Computed values

[transition-state theory on rev-vdW-DF2//r2SCAN+rVV10] amorphous Al2O3 surface bearing 7.2 OH groups per nm², reaction [C2H3O2]* + MoCp2H2 → H* + [C2H3O2]MoH(C5H5)2* (MoCp2H2 = bis(cyclopentadienyl)dihydridomolybdenum) at a full inhibitor layer of acetic acid (bound by AcOH + OH* → C2H3O2* + H2O; 5.4 per nm²), in-plane cell area 1.11 nm², pressure of the gas 10 Pa (remark: not checked against measurements; a higher saddle may lie on the way; an unconfirmed saddle; one patch of a glass that a learned potential made; other bonds change too; the product can fall back, so it assumes a further step that takes 1 s; the reference layer relaxed to a lower form; the slab has a lower form; with estimated vibrations): lg(r_net / s⁻¹) per site, competing pathways excluded, T = 150 °C = -35.5, lg(r_net / s⁻¹) per site, competing pathways excluded, T = 250 °C = -28.9, lg(r_net / s⁻¹) per site, competing pathways excluded, T = 350 °C = -25.4
[transition-state theory on HSE06-D3(BJ)//r2SCAN+rVV10] amorphous SiO2 surface bearing 4.1 OH groups per nm², reaction O-[C5H13O2Si]* + HfCp(NMe2)3 → O-Hf(C5H5)(NMe2)2* + [C5H13O2Si]NMe2 (HfCp(NMe2)3 = (cyclopentadienyl)tris(dimethylamido)hafnium) at a full inhibitor layer of trimethoxy(propyl)silane (bound by Si(nPr)(OMe)3 + H* → SiC5H13O2* + CH4O; 2.8 per nm²), in-plane cell area 1.45 nm², pressure of the gas 10 Pa (remark: not checked against measurements; from a constrained structure, not a true saddle; one patch of a glass that a learned potential made; the final products' energy is unknown; the slab has a lower form; with estimated vibrations): lg(r_net / s⁻¹) per site, competing pathways excluded, T = 150 °C = -53.1, lg(r_net / s⁻¹) per site, competing pathways excluded, T = 250 °C = -44.0, lg(r_net / s⁻¹) per site, competing pathways excluded, T = 350 °C = -37.7